First-principles data

FeNiSi2 (#1) by r2SCAN meta-GGA (remark: the magnetic order is undecided) -> magnetic moment 0.00 μB per atom
NaCr2O4 (#74) by r2SCAN+U -> magnetic moment 0.71 μB per atom
Y2CdO2Br4 (#11) by r2SCAN meta-GGA -> magnetic moment 0.00 μB per atom
Sc2NiPtP2 (#11) by r2SCAN meta-GGA -> magnetic moment 0.00 μB per atom